Simulation summary

AgAu(11-20) [P-6m2], slab thickness = 5.7 Å; r2SCAN; mean NN distance: 2.749 angstrom; slab thickness d between the centres of the outermost atoms: 4.210 angstrom; shortest nearest-neighbor distance: 2.688 angstrom